DFT results

optB88-vdW//rev-vdW-DF2 gives the Co(CH₂CHCH₂)(CO)₃* fragmentation step giving Co(CO)₃* + CH₂CHCH₂* on an Co(0001) slab (remark: the same calculation in rev-vdW-DF2 missed its lab check; a ligand is bound by another atom than usual; it probably has a faster way to split) an activation barrier relative to the adsorbed reactant of 0.27 eV. HISS gives Ag on In's site in bixbyite In2O3 in Ia-3 (on the In site with 6 O neighbours at a mean 2.18 Å, net spin 0 μB at charge +2 and 1 μB at charge +1) (remark: a lower electronic state was found; the host also self-traps holes; such barriers missed their lab check, and real ones can be far lower) a classical hole trapping barrier from configuration-coordinate potential energy curves, defect charge +1 before capture of 0.03 eV and a hole capture barrier from Marcus theory (initial charge state +1) of 0.03 eV. HISS predicts that Bi replacing Al in α-Al2O3 (spin magnetic moments of 1 and 0 μB in charge states +1 and 0, respectively) (remark: such values missed their lab check) has an Eem^vert (e⁻ capture, initial q = +1) of 4.74 eV, a vertical photoionisation energy for electron release from charge state 0 of 7.36 eV, a vertical PL energy, valence band hole captured by the defect at q = 0 of 2.09 eV and an optical ionization energy (vertical) for hole detrapping from charge +1 of 4.70 eV. HSE06 predicts that an In atom (bonded to 4 O at 1.99 to 2.23 Å; 2.6 Å from the defect's centre; 7.2 Å into the amorphous In3GaZn2O8 from the other interface) at an O vacancy (charge +2; 5.2 Å into the amorphous In3GaZn2O8 from the interface) in a stack of amorphous Al2O3 on amorphous In3GaZn2O8 (remark: one small model of the interface; includes a wider rearrangement of the stack) has an IAO partial charge on In in the ground state of 1.15 e. r²SCAN+rVV10 gives a free-standing fluorite (Fm-3m) CeO₂(111) slab with 6 cation layers (1-by-2 cell, both faces clean) (remark: not checked against measurements) a mean cation–O bond length for 3-coordinate O at the surface of 2.34 Å, a mean net Bader charge of surface O coordinated to 3 metal atoms of -1.19 e, a mean cation–O bond length for 4-coordinate O at the surface of 2.34 Å and a mean net Bader charge of surface O coordinated to 4 metal atoms of -1.18 e. rev-vdW-DF2 gives the reaction Co(acac)3* → Co(acac)2* + acac* on Co/Si-terminated CoSi2(110) (acac: acetylacetonate) (remark: this method missed its lab check; DFT didn't follow the whole path) an activation barrier relative to the adsorbed reactant of 0.74 eV and an apparent activation energy relative to the gas-phase reactant of -1.21 eV. PBEsol on r²SCAN geometries gives Ir_Ti in Ti₂AlC in P6₃/mmc, No. 194 (remark: not checked against measurements) a defect formation energy of dissolved Ir, chemical potentials fixed by bulk Ir and bulk Ti of 1.11 eV. LAK on r²SCAN geometries predicts that a Zn atom (bonded to 4 O at 1.94 to 2.08 Å) (the higher in coupling of 2 such) in amorphous indium gallium zinc oxide with an atomic ratio of In:Ga:Zn = 1:2:1 (sample 7, generated by quenching, no defect introduced) (remark: such values missed their lab check; a learned potential made the glass; the sign means little, as η is near 1) has a ⁶⁷Zn quadrupole coupling constant (C_Q) of 22.7 MHz. rev-vdW-DF2 gives inward diffusion of O at the Si-terminated ZrSi2(021) surface (axes c < a < b, 1.6 O atoms/nm², from its most stable site on the surface to that up to 2.58 Å deep) (remark: not checked against measurements; a lower route may have been missed) an Ea (overall, without ZPE) of 2.73 eV, a ZPE correction to the activation energy of -0.02 eV and a pre-exp. factor (300 °C) of 7e+12 s⁻¹. LDA gives wurtzite AlN co-doped with Ca (16.7% of cation sites) and Zr (16.7% of cation sites) ((0001) film, εxx = εyy = -2%, single SQS cell (Al₃₂Ca₈Zr₈N₄₈), lowest unconstrained switching pathway found, 48 f.u. switched) (remark: not checked against measurements) a barrier height for polarization switching of 36.9 meV per formula unit. r²SCAN on r²SCAN+rVV10 geometries predicts that the reaction Si-H + NH3 → Si-NH2 + H2 of one molecule with one Si-H bond in hydrogenated a-Si containing 10 atomic percent hydrogen (represented by H₁₂Si₁₀₈) (one selected 1.5 Å bond with a low TS, the attacked Si bonded to H at 1.50 Å and to Si at 2.35, 2.36 and 2.38 Å, the leaving H bonded to 1 Si) (remark: barely checked against measurements; a learned potential made the glass; other bonds change too; probably about 0.2 eV too low, to judge by coupled cluster on molecules; the highest of 2 saddles; includes the molecule's move from another atom, where it may react more easily) has a ΔE‡ relative to the molecule's lowest minimum beside the bond of 1.95 eV. DD-PBE0 on HSE06 geometries gives a Li_Al-Ge_Al pair in aluminum nitride (AlN) (charge +1, spin 1, about C1 symmetry, nucleus: Al with 4 N at 1.86 to 1.89 Å, 1.89 Å from the atom with the most spin) (remark: the ground state is unsure; the sign means little, as η is near 1) a ²⁷Al nuclear quadrupole coupling constant (NQCC) of 4.04 MHz.